formula & system & functional & remark & result \\
\hline
unsupported 6-cation-layer HfO2 (001) slab cleaved from the tetragonal P42/nmc phase & indices based on a 3.6 × 3.6 × 5.2 Å unit cell, 2×1 in-plane supercell, no adsorbates & one-shot HSE06 on r²SCAN+rVV10 orbitals and geometries & not checked against measurements; it may have no barrier to the lower form; only metastable; the k-mesh can miss a band edge & depth of the bulk conduction band minimum below the mean vacuum level of the two faces 2.67 eV \\
isolated slab with 6 metal-atom layers built from bulk P21/c Hf0.5Zr0.5O2 in the (010) orientation & alternating Hf and Zr planes, 2 O adsorbed as peroxide on each surface per 27 Å² cell & one-shot HSE06 on r²SCAN+rVV10 orbitals and geometries & not checked against measurements; the k-mesh can miss a band edge & depth of the bulk conduction band minimum below the mean vacuum level of the two faces 3.46 eV \\
polar o-phase (Pca21) ZrO2 (111) film with 5 layers of metal ions and vacuum on both sides & 2 adsorbed H2O per face in a 46 Å² cell, negative face given 1 H⁺ taken from the positive face, polar direction c & r²SCAN+rVV10 & not checked against measurements; sensitive to the arrangement of H; the k-mesh can miss a band edge & Eea relative to the bulk conduction-band edge (positively polarised face) 1.72 eV; electron affinity χ of the negatively poled surface, referenced to the bulk conduction band minimum 2.19 eV \\
a free-standing (110) film of 8 cation layers cut from cubic (fluorite, Fm-3m) CeO2 & with 1 NH3 taken up on each face per 42 Å² cell & one-shot HSE06 on r²SCAN+rVV10 orbitals and geometries & not checked against measurements; sensitive to the arrangement of H; one-shot gaps come out too wide in this compound; the k-mesh can miss a band edge & depth of the bulk conduction band minimum below the mean vacuum level of the two faces 0.98 eV \\
isolated slab of 5 cation layers cleaved from bulk α-Ga2O3 (corundum, R-3c) along the (0001) plane & indices based on a 5.0 × 5.0 × 13.4 Å unit cell, bare surfaces & r²SCAN+rVV10 & not checked against measurements; the k-mesh can miss a band edge & depth of the bulk conduction band minimum below the mean vacuum level of the two faces 3.75 eV \\
free-standing TiO2(100) thin film (rutile, P42/mnm, 3 cation layers) & adsorbate-free & r²SCAN+rVV10 & not checked against measurements; the k-mesh can miss a band edge & depth of the bulk conduction band minimum below the mean vacuum level of the two faces 5.59 eV \\
a free-standing (110) film of 16 cation layers cut from zinc blende (F-43m) AlN & indexed on a 4.4 × 4.4 × 4.4 Å cell, bare & one-shot HSE06 on r²SCAN+rVV10 orbitals and geometries & not checked against measurements; the k-mesh can miss a band edge & depth of the bulk conduction band minimum below the mean vacuum level of the two faces 2.54 eV \\
a free-standing (100) film of 6 cation layers cut from θ (C2/m) Al2O3 & indexed on a 11.8 × 2.9 × 5.6 Å cell, 2×1 cell, with 1 NH3 taken up on each face per 33 Å² cell & r²SCAN+rVV10 & not checked against measurements; sensitive to the arrangement of H; the k-mesh can miss a band edge & depth of the bulk conduction band minimum below the mean vacuum level of the two faces -1.20 eV \\
(10-10) slab in vacuum with 6 cation layers cleaved from bulk wurtzite GaN (space group P6_3mc) & (2×1) cell, 2 HF(ads)/33 Å² on each side & r²SCAN+rVV10 & not checked against measurements; sensitive to the arrangement of H; the k-mesh can miss a band edge & depth of the bulk conduction band minimum below the mean vacuum level of the two faces 5.69 eV \\
a free-standing (01-11) film of 8 cation layers cut from hexagonal (P-3m1) La2O3 & indexed on a 3.9 × 3.9 × 6.1 Å cell, bare & r²SCAN+rVV10 & not checked against measurements; the k-mesh can miss a band edge & depth of the bulk conduction band minimum below the mean vacuum level of the two faces 1.00 eV \\
(0001) slab in vacuum with 2 cation layers cleaved from bulk wurtzite ZnO (space group P6_3mc) & 2 each of F⁻ and H⁺ adsorbed on the positive and negative surfaces, respectively, per 2×2 cell of 36 Å² & r²SCAN+rVV10 & not checked against measurements; sensitive to the arrangement of H; the k-mesh can miss a band edge & Eea relative to the bulk conduction-band edge (positively polarised face) 5.64 eV; electron affinity χ of the negatively poled surface, referenced to the bulk conduction band minimum 4.00 eV \\